Simulation summary

As substituting for Si at the Σ11 (113)[1-10] symmetric tilt grain boundary in fluorite NiSi2, substituting for Si 1.3 Å from the boundary plane, one solute atom per 0.72 nm² / r²SCAN (remark: not checked against measurements) / ΔE_seg from a substitutional site in bulk NiSi₂ (negative = attractive): -0.24 eV